Simulation summary

gas-phase reaction cyclo[C(CH3)(SiCl3)CHCHCHCH] → MeCp + SiCl3 / RPBE//PBE0-D3(BJ) (remark: not checked against measurements) / reaction enthalpy at 298 K: 210.6 kJ/mol
vapor-phase conversion of Ta(CH3)3Cl2 and BH3 into TaH(CH3)2Cl2 and BH2CH3 by exchange of ligands / PBE0-D3(BJ)//ωB97X-D3(BJ) (remark: not checked against measurements) / reaction enthalpy at 298 K: -22.6 kJ/mol
the gas-phase reaction MoI4 + SiH4 → MoHI3 + SiH3I / ωB97M(2)//PBE0-D3(BJ) (remark: not checked against measurements) / reaction enthalpy at 298 K: 71.1 kJ/mol
protonolysis reaction SiHCl3(g) + CH3OH(g) → SiHCl2OCH3(g) + HCl(g) / PBE0-D3(BJ)//ωB97X-D3(BJ) / reaction enthalpy at 298 K: -20.7 kJ/mol